First-principles data

We ran DFT (PBEsol) on TiMoN2 [P-3m1] (remark: doubtful) and found that its density of states within about 0.2 eV of the Fermi level is 0.269 states/eV per atom.